Calculated properties

We ran HSE on intermetallic SrCuIn<sub>3</sub> (space group I4mm, no. 107) and found that its lowest optical phonon at the zone centre (negative if imaginary) is 64.44 cm⁻¹.
When the lithium iridium oxide Li<sub>4</sub>IrO<sub>4</sub> (space group I4/m, no. 87) is calculated with HSE (remark: not the ground state), the lowest optical phonon at the zone centre (negative if imaginary) is 183.8 cm⁻¹.
We ran MACE-MPA-0 (machine-learned potential) on Zr5N4 (space group I4/m) and found that its lowest optical phonon at the zone centre (negative if imaginary) is 138.4 cm⁻¹.
We ran MACE-MPA-0 (machine-learned potential) on intermetallic RhNi<sub>2</sub>Cu<sub>5</sub> (space group C2/m, no. 12) and found that its lowest optical phonon at the zone centre (negative if imaginary) is 103.7 cm⁻¹.
We ran GGA-PBEsol on the lead nickel chloride PbNi<sub>2</sub>Cl<sub>6</sub> (space group P-31m, no. 162) and found that its lowest optical phonon at the zone centre (negative if imaginary) is 57.00 cm⁻¹.
When intermetallic RuNi<sub>3</sub>Cu<sub>3</sub> (space group I4mm, no. 107) is calculated with MACE-MPA-0 (machine-learned potential), the lowest optical phonon at the zone centre (negative if imaginary) is 75.93 cm⁻¹.
When Zr4AuC2As (space group P-6m2) is calculated with PET-OMat-S (machine-learned potential), the lowest optical phonon at the zone centre (negative if imaginary) is 73.41 cm⁻¹.
We ran GGA-PBEsol on Li2Al2SiS6 (space group Cc) and found that its lowest optical phonon at the zone centre (negative if imaginary) is 57.22 cm⁻¹.
We ran rVV10 on triclinic tetrathiafulvalene (C<sub>6</sub>H<sub>4</sub>S<sub>4</sub>) (P = 0.5 GPa) and found that its lowest optical phonon at the zone centre (negative if imaginary) is 27.47 cm⁻¹.
We ran MACE-MPA-0 (machine-learned potential) on intermetallic V<sub>2</sub>RhPt (space group Cmmm, no. 65) and found that its lowest optical phonon at the zone centre (negative if imaginary) is 83.23 cm⁻¹.
We ran GGA-PBEsol on HgCu<sub>2</sub>SiSSe<sub>3</sub> (space group Cm, no. 8) and found that its lowest optical phonon at the zone centre (negative if imaginary) is 34.11 cm⁻¹, its onset of strong absorption (10 per μm) is 1.434 eV, its reflectance at 589 nm is 30.64 %, its refractive index at 589 nm is 3.216, its extinction coefficient at 589 nm is 0.879 and its refractive index at 193 nm is 2.022.
When Ti2Mn2Ni2GaAl (space group P-4m2) is calculated with LDA, the lowest optical phonon at the zone centre (negative if imaginary) is 160.6 cm⁻¹.